a Ga dangling bond (backed by three N) with added SH near the interface of SiO2 on the polar faces of GaN, 0.7 Å into the GaN from interface 1, the Ga face, (0001), of GaN against SiO2 by TASK (remark: one site in one model; shallow levels aren't counted; a lower structure may be missing; the passivant also bonds to other atoms; a nearby site is lower; a lower state of another sort isn't counted; its depth differs with its charge) -> thermodynamically stable charge state for EF at the GaN valence band maximum 2 e, stable defect charge state at EF = EC of GaN 0.00 e
C_N substitutional defect near the Si3N4/GaN interface, polar-face model, 1.4 Å deep in GaN, interface 1, Ga-face (0001) GaN/Si3N4 by HISS (remark: one site in one model; shallow levels aren't counted) -> thermodynamically stable charge state for EF at the GaN valence band maximum 1 e, stable defect charge state at EF = EC of GaN -1 e